Computed values

Q: What does PET-OMat-S (machine-learned potential) give for the (001) surface of HfTa5W6 (Immm) (6.8 Å film)?
A: The surface energy σ is 2.82 J/m².

Task: estimate the GGA-PBEsol result for Au4SnSiSb2 (Imma).
Answer: ρ 11.56 g/cm³, average nearest-neighbor distance ⟨dNN⟩ 2.674 angstrom, lattice constant a 8.111 angstrom, unit-cell parameter b 11.06 angstrom, unit-cell parameter c 7.543 angstrom and Si–neighbour distance averaged over the 6 closest atoms 2.584 angstrom

Task: estimate the r2SCAN+D3(BJ) result for Pb_{Sb} (3-fold site) in trigonal InSb₂Se₃ (P-3m1, trigonal) (1-in-12 replacement).
Answer: lattice constant a 4.045 angstrom, average distance from the impurity site to the 3 nearest atoms 2.974 angstrom and relative change in mean atomic volume -0.398 %

Q: What does v2-sregTM give for a (001) film of Ti4Nb2Mo (about 12 Å thick ({11-20} on the underlying hexagonal axes))?
A: The WF is 4.01 eV.

Task: estimate the PET-MAD-S 1.6 (machine-learned potential) result for monoclinic Pb₂MgCdSn₂Se₆ (C2, monoclinic).
Answer: highest phonon frequency at q = 0 for the cell used in the calculation 200.1 cm^-1 and PbCdSnSe₃–PbMgSnSe₃ mixing energy (Imm2 endmembers as reference) 0.215 meV atom⁻¹

Task: estimate the GGA-PBEsol result for Bi_{Pt} in L12-ordered CoPt₃ (1-in-24 replacement).
Answer: lattice constant a 3.855 angstrom, average distance from the impurity site to the 12 nearest atoms 2.789 angstrom and relative change in mean atomic volume 1.947 %

Q: What does GGA-PBEsol give for monoclinic ordered Sr₄Te₁.₅Se₁.₅ (C2/m, monoclinic)?
A: The calculated bandgap energy is 0.00 eV.

Task: estimate the GGA-PBEsol result for Fe6CoNi3 (P4mm).
Answer: E_f 0.01 eV per atom